DFT results

K₂MgH₄Cr₂O₁₀ (P-1, #2), Br dopant on an O site (BrO) (site 3 of 5), substituted fraction x = 1/20; LDA+U; net spin moment of the cell: 0.999 μB; largest spin moment on one atom: 0.959 μB